{"formula": "monoclinic LiHSO4", "sg": "P2_1", "xc": "GGA-PBE", "magnetic moment [μB/atom]": 0.00}
{"formula": "quartz-type BAsO4", "sg": "P3_121", "xc": "HSE06", "theoretical minimum direct band gap [eV]": 6.75, "density ρ [g/cm³]": 3.95, "ΔE vs. competing phases [meV/atom]": 41, "expt.": "density = 4.004 g/cm³ (high-pressure trigonal, quartz type, calculated from X-ray cell)"}
{"formula": "monazite-type CaSO4", "sg": "P21/c", "xc": "r²SCAN", "magnetic moment [μB/atom]": 0.00}
{"formula": "spinel MnIn2O4", "xc": "r²SCAN+U", "density ρ [g/cm³]": 6.25, "ΔE vs. competing phases [meV/atom]": -6}
{"formula": "monoclinic AlB2AsO6", "sg": "C2", "xc": "r²SCAN", "magnetic moment [μB/atom]": 0.00}
{"formula": "tetragonal Rh5Be3Zn2", "sg": "P4/mmm", "xc": "r²SCAN", "magnetic moment [μB/atom]": 0.00}
{"formula": "cubic MgZnC", "sg": "F-43m", "xc": "r²SCAN", "magnetic moment [μB/atom]": 0.00}
{"formula": "Cd2Os2O7", "sg": "Fd-3m", "xc": "HSE06", "ΔEf [eV/atom]": -1.06}
{"formula": "monoclinic Co2P3O10", "sg": "P2_1", "xc": "r²SCAN+U", "ΔEf [eV/atom]": -2.09}
{"formula": "orthorhombic CaNi5Si3", "sg": "Cmcm", "case": "compare: mixture", "xc": "LDA against the same mixture", "LDA decomposition energy (compound minus competing-phase mixture) [meV/atom]": -3}
{"formula": "rhombohedral NaGeH3", "sg": "R3m", "xc": "r²SCAN", "V/N [A^3/atom]": 18.2}
{"formula": "LuTaO4", "sg": "P21", "xc": "GGA-PBEsol", "ΔEf [eV/atom]": -3.25}
{"formula": "monoclinic MgCr3S4", "sg": "C2/c", "xc": "r²SCAN", "ΔEf [eV/atom]": -1.03}
{"formula": "tetragonal Mg3NiO4", "sg": "P4/mmm", "xc": "r²SCAN+U+rVV10", "theoretical minimum direct band gap [eV]": 4.12}
{"formula": "rutile-type CoF2", "xc": "r²SCAN+U", "theoretical minimum direct band gap [eV]": 3.87}
{"formula": "tetragonal KCdSb", "sg": "P4/nmm", "xc": "HSEsol", "ΔEf [eV/atom]": -0.47}
{"formula": "monoclinic Li3Ni4O8", "sg": "C2/m", "xc": "r²SCAN+U", "ΔE vs. competing phases [meV/atom]": 16}
{"formula": "LaYGe3", "sg": "Cmcm", "xc": "r²SCAN", "V/N [A^3/atom]": 23.5}
{"formula": "monoclinic Tl3GaF6", "sg": "P2_1/c", "xc": "r²SCAN+rVV10", "modulus of rigidity [GPa]": 7, "modulus of elasticity in tension [GPa]": 19}
{"formula": "GaSiBr3", "sg": "P21/m", "xc": "r²SCAN+rVV10", "V/N [A^3/atom]": 30.2}
{"formula": "rhombohedral SrIF", "sg": "R-3m", "xc": "rev-vdW-DF2", "V/N [A^3/atom]": 29.2}
{"formula": "Ta3B2", "sg": "P4/mbm", "xc": "GGA-PBE", "magnetic moment [μB/atom]": 0.00}
{"formula": "tetragonal CrSi2O6", "sg": "P4_2/mnm", "xc": "r²SCAN+U", "density ρ [g/cm³]": 4.52, "ΔE vs. competing phases [meV/atom]": 140}
{"formula": "trigonal Ba2AgAuAs2", "sg": "P-3m1", "xc": "HSE06", "theoretical band gap [eV]": 0.00}